Computed values

With HSE06, we obtain for C17H13F4NO (space group P-1) a computed VBM–CBM gap of 3.60 eV.
With r²SCAN, we obtain for Pd2Pt7CuSb2 (space group Cmmm) a computed VBM–CBM gap of 0.00 eV.